{"formula": "amorphous InGaZnO4 (cooled at 3 K/ps)", "case": "In atom (bonded to 6 O; 3.70 Å from the defect) at an O vacancy holding one H (charge +1; as H on metal; the missing O was bonded to 2 Ga and 1 Zn; nearest metals Ga at 1.8 Å, Ga at 2.0 Å, Zn at 2.7 Å, Zn at 2.9 Å and Zn at 3.2 Å)", "xc": "HSE06 on r2SCAN geometries", "remark": "such values missed their lab check, which had only other elements; a learned potential made the glass", "¹¹⁵In NMR quadrupolar coupling parameter C_Q [MHz]": 199}